Computed values

| crystal | functional | result |
|---|---|---|
| tetragonal LaOF(100)/tetragonal CuInS2(110) stack | r²SCAN+rVV10 | work of separation 1.22 J m⁻²; shortest nearest-neighbour distance across the interface 2.01 Å; interfacial dipole -2.67 eV |
| hexagonal Zr3Al3C5(0001)/hcp Er(10-10) stack | r²SCAN+rVV10 | work of separation 2.82 J m⁻²; shortest nearest-neighbour distance across the interface 2.76 Å; contact potential -0.765 eV |